Calculated properties

## aqueous reaction H3PO4 + Si(OH)3(OSi(OH)(OSi(OH)3)2) → Si(OH)(OSi(OH)3)2(OP(O)(OH)2) + Si(OH)4, undissociated molecules at 1 mol/L in pure water, no explicit solvent
DLPNO-CCSD(T)/CBS//B3LYP-D4 plus ωB97M-V/SMD solvation results
remark: checked against only a few measurements
ΔG_rxn at 25 °C: 3.0 kJ/mol

## formation of CH₃COOH and SiH(OH)(NH₂)₂ from CH₃C(O)OOH and SiH₂(NH₂)₂ in aqueous solution, undissociated molecules at 1 mol/L in pure water, no explicit solvent
DLPNO-CCSD(T)/CBS//B3LYP-D4 plus ωB97M-V/SMD solvation results
remark: checked against only a few measurements
ΔG_rxn at 25 °C: -458.7 kJ/mol

## the aqueous reaction HF + Ga(OH)2(NHGaF2(H2O))(H2O) → Ga(OH)2(NH2)(H2O) + GaF3(H2O), undissociated molecules at 1 mol/L in pure water, no explicit solvent
PBE0-D3(BJ)/SMD//B3LYP-D4 results
remark: checked against only a few measurements; the continuum hydrates HF too weakly
ΔG_rxn at 25 °C: -27.6 kJ/mol

## aqueous reaction NH2OH + H14Si9 (SMILES [SiH2]1[SiH]2[SiH2][SiH]3[SiH2][SiH]1[SiH2][SiH]3[SiH2]2) → H15NOSi9 (SMILES NO[Si]12[SiH2][SiH]3[SiH2][SiH]([SiH2][SiH]1[SiH2]3)[SiH2]2) + H2, undissociated molecules at 1 mol/L in pure water, no explicit solvent
ωB97M-V/C-PCM//B3LYP-D4 results
remark: checked against only a few measurements
ΔG_rxn at 25 °C: -35.3 kJ/mol

## formation of CH₄ and Si(OH)₃(CH₃) from Si(OH)₂(CH₃)₂ and H₂O in aqueous solution, undissociated molecules at 1 mol/L in pure water, no explicit solvent
ωB97M-V/C-PCM//B3LYP-D4 results
remark: checked against only a few measurements
ΔG_rxn at 25 °C: -113.1 kJ/mol

## formation of GeH(ONH₂)(SiH₃)₂ and SiH₄ from NH₂OH and GeH(SiH₃)₃ in aqueous solution, undissociated molecules at 1 mol/L in pure water, no explicit solvent
ωB97M-V/SMD//B3LYP-D4 results
remark: checked against only a few measurements
ΔG_rxn at 25 °C: 10.7 kJ/mol
reaction energy (electronic, no ZPE or thermal corrections): 18.0 kJ/mol

## formation of Al(OH)₂(ONH₂)(H₂O) and H₂O from H₂O₂ and Al(OH)₂(NH₂)(H₂O) in aqueous solution, undissociated molecules at 1 mol/L in pure water, no explicit solvent
DLPNO-CCSD(T)/CBS//B3LYP-D4 plus ωB97M-V/SMD solvation results
remark: checked against only a few measurements
ΔG_rxn at 25 °C: -93.2 kJ/mol

## formation of SiH₂(ONH₂)(SiH₃) and H₂ from NH₂OH and Si₂H₆ in aqueous solution, undissociated molecules at 1 mol/L in pure water, no explicit solvent
r2SCAN-D4/SMD//B3LYP-D4 results
remark: checked against only a few measurements
ΔG_rxn at 25 °C: -43.8 kJ/mol

## the aqueous reaction H2O + In(OH)2(NHInCl2(H2O))(H2O) → In(OH)2(NH2)(H2O) + InCl2(OH)(H2O), undissociated molecules at 1 mol/L in pure water, no explicit solvent
DLPNO-CCSD(T)/CBS//B3LYP-D4 plus ωB97M-V/SMD solvation results
remark: checked against only a few measurements
ΔG_rxn at 25 °C: 9.5 kJ/mol

## aqueous reaction NH2OH + H16OSi10 (SMILES O[Si]12[SiH2][SiH]3[SiH2][SiH]([SiH2][SiH]([SiH2]3)[SiH2]1)[SiH2]2) → H19NO2Si10 (SMILES NO[Si]1(O)[SiH2][SiH]2[SiH2][SiH]([SiH3])[SiH2][SiH]([SiH2]2)[SiH2]1), undissociated molecules at 1 mol/L in pure water, no explicit solvent
LC-ωPBE-D3(BJ)/SMD//B3LYP-D4 results
remark: checked against only a few measurements
ΔG_rxn at 25 °C: -34.2 kJ/mol

## formation of Si(OH)₄ and GeH(SiH₃)₃ from H₂O and Si(OH)₃(Ge(SiH₃)₃) in an aqueous medium, undissociated molecules at 1 mol/L in pure water, no explicit solvent
ωB97M-V/C-PCM//B3LYP-D4 results
remark: checked against only a few measurements
ΔG_rxn at 25 °C: -103.2 kJ/mol

## H₃PO₄(aq) + AlCl₂(PH₂)(H₂O)(aq) → P(O)(OH)₂(OAlCl₂(H₂O))(aq) + PH₃(aq), undissociated molecules at 1 mol/L in pure water, no explicit solvent
r2SCAN-D4/SMD//B3LYP-D4 results
remark: checked against only a few measurements
ΔG_rxn at 25 °C: -121.4 kJ/mol